DFT results

a-InGaZnO4 at a low density of 5.24 g/cm³, Ga atom (bonded to 4 O; 3.98 Å from the defect) at an O vacancy holding one H (charge -1; as H on metal; the missing O was bonded to 2 In and 2 Zn; nearest metals In at 1.7 Å, Zn at 1.8 Å, In at 2.1 Å, Zn at 2.3 Å and Ga at 3.4 Å) / r2SCAN (remark: not checked against measurements; a learned potential made the glass; it may ionize in a larger cell; metals trap two of the electrons, and in HSE06 such forms are almost never as stable as charge +1; without the cell's charged background, about 0.2 eV higher per unit of positive charge; with the core hole its sign may differ) / initial-state Ga 1s binding-energy shift (relative to its element's mean in the defect-free film): -0.28 eV / initial-state Ga 1s binding-energy shift (relative to the same atom without the defect): -0.03 eV